First-principles data

## InAlS3 in No. 161, -3% uniaxial strain along [0001]
r²SCAN results
avg. transverse strain ε_T: 0.690 %

## Ga5PN2Sb2 in No. 160
HSE12s+SOC results
computed band gap E_g: 0.00 eV

## Ba3Ti2O7 in No. 42, at 2.5 GPa
PBEsol results
remark: doubtful
min. Ba–1NN distance: 2.695 angstrom

## CuSn in No. 11
optB88-vdW results
computed band gap E_g: 0.00 eV

## NiMoF6 in No. 148
MGGAC results
net magnetic moment μ: 0.00 μ_B/atom

## AlPt in P4/mmm
HSE06 results
density of states within about 0.2 eV of the Fermi energy: 0.280 states/eV per atom

## 2H-ZnS, -0.8% uniaxial strain along [11-20]
optB88-vdW results
strain energy: 0.379 meV/atom
tension-positive uniaxial stress: -0.788 GPa

## Ti2Al2CN in No. 44
r²SCAN results
density of states within about 0.2 eV of the Fermi energy: 0.474 states/eV per atom
direction-averaged Drude plasma frequency: 3.739 eV
bulk resistivity × MFP, directional mean: 14.34 10⁻¹⁶ Ω m²

## Ba4SbTe2Br in No. 139
PBEsol results
hole effective mass m_h* harmonically averaged over directions: 0.322 mₑ
Hill shear modulus: 16.34 GPa
Young's modulus E in the Hill approximation: 41.25 GPa
single-crystal elastic constant C11: 75.66 GPa
single-crystal elastic constant C12: 7.96 GPa

## La6Zn4AlSn in No. 139
r2SCAN+SOC results
density of states within about 0.4 eV of the Fermi energy: 0.806 states/eV per atom

## ZnCdSe2 in No. 8, at 1 GPa
r²SCAN results
ε(0): 9.7

## MoRuHg in I4mm
OFR2 results
density of states within about 0.2 eV of the Fermi energy: 0.762 states/eV per atom
mean magnitude of the group velocity on the Fermi surface: 4.067 10⁵ m/s